Q: What does r2SCAN meta-GGA give for orthorhombic YF3 (space group Pnma) (at 300 K)?
A: The lattice thermal conductivity κ_L in the a direction is 5.0 W/m-K, the κ_ph ∥ b is 5.0 W/m-K and the lattice thermal conductivity along the c axis is 3.2 W/m-K.

Task: estimate the r2SCAN meta-GGA result for D022 Al3Nb (at 300 K).
Answer: median speed of the phonons responsible for heat conduction along the easiest heat-flow direction 2.8 km/s and median relaxation time of heat-carrying phonons along the highest-κ direction 11 ps